Calculated properties

| formula | space group | system | theory | remark | highest Γ-point phonon frequency [cm⁻¹] |
|---|---|---|---|---|---|
| Nb4Mo | No. 87 | (001) biaxial strain, ε = -1% | PET-OMAD-S (machine-learned potential) | without LO-TO splitting | 216 |
| TiTa4 | No. 166 | (0001) biaxial strain, ε = -1.2% | HISS | without LO-TO splitting | 191 |
| SnCdSeTe | Pm | on the lattice of SnGeSeTe | SevenNet-l3i5 (machine-learned potential) | without LO-TO splitting | 124 |
| LaBiO2Se | No. 11 | uniaxial strain ε = +1.5% along [001] | r²SCAN | without LO-TO splitting | 426 |
| Heusler NbCo2Al | - | +4.5% shear, axes [001] and [110] | PET-OMat-S (machine-learned potential) | without LO-TO splitting | 327 |
| Sc2CuAgSe4 | Cm | at 3 GPa | GGA-PBEsol | without LO-TO splitting | 282 |
| In2GaAlAs3P | Cm | -2% biaxial strain in the (001) plane | GGA-PBEsol | without LO-TO splitting | 362 |
| NiAs-type titanium monosulfide | - | - | HSE | without LO-TO splitting | 355 |
| ScPt2Ga | No. 123 | - | HSE12 | without LO-TO splitting | 311 |
| MgIr2Ga | No. 123 | (100) biaxial strain, ε = +0.75% | r²SCAN | without LO-TO splitting | 356 |
| Nb3Ni | Pm-3n | - | GGA-PBEsol | without LO-TO splitting | 276 |
| RuB2 | Pmmn | +0.75% shear strain between [001] and [100] | HSE | without LO-TO splitting | 855 |
| ordered SrCd2Al0.5In0.5Si | No. 5 | P = 0.5 GPa | r²SCAN | without LO-TO splitting | 315 |
| Li5AgCu4 | No. 65 | - | r²SCAN | without LO-TO splitting | 446 |
| Pb2Sb2STe4 | No. 160 | - | rVV10 | without LO-TO splitting | 192 |
| Ta2HfSiC4 | No. 156 | - | GGA-PBEsol | without LO-TO splitting | 780 |
| Zr3S3Se2Te | No. 156 | - | r²SCAN+D3(BJ) | without LO-TO splitting | 331 |
| Rb2ScCl5 | P4/mmm | on the lattice of Cs2ScCl5 | r²SCAN | without LO-TO splitting | 311 |
| L12 Pt3Sn | - | (111) biaxial strain, ε = +1% | MACE-MPA-0 (machine-learned potential) | without LO-TO splitting | 158 |
| NaCaP | No. 129 | - | PET-OMAD-S (machine-learned potential) | without LO-TO splitting | 266 |
| Cu2SOH2 | No. 31 | - | MACE-MPA-0+D3(BJ) (machine-learned potential) | doubtful: it relaxed to a cell whose proportions differ from the given one's by over 8%; without LO-TO splitting | 3463 |
| CsMgSbCl6 | No. 149 | - | r²SCAN | without LO-TO splitting | 294 |
| LaAu2Sn2 | No. 11 | - | PET-OMat-S (machine-learned potential) | without LO-TO splitting | 177 |
| Ga4Al3N7 | R3m | - | r²SCAN | without LO-TO splitting | 815 |
| MnAg2SnTe4 | No. 121 | - | MACE-MPA-0 (machine-learned potential) | without LO-TO splitting | 173 |
| calcium zirconate | No. 161 | - | HSE | without LO-TO splitting | 781 |
| YCo3B2 | No. 191 | P = 10 GPa | GGA-PBEsol | without LO-TO splitting | 668 |
| NiPtAl2 | No. 123 | ε = +1.6% along [001], all other strain components zero | SevenNet-l3i5 (machine-learned potential) | doubtful: it relaxed to a cell whose proportions differ from the given one's by over 8%; without LO-TO splitting | 331 |
| SbNS2F6 | No. 12 | - | r²SCAN+D3(BJ) | without LO-TO splitting | 1555 |
| Ca2Pt3Si | No. 166 | - | HSE | without LO-TO splitting | 262 |
| WRh2Al | No. 123 | - | r²SCAN | without LO-TO splitting | 349 |
| Rb2SrOsO6 | No. 225 | - | GGA-PBEsol | without LO-TO splitting | 836 |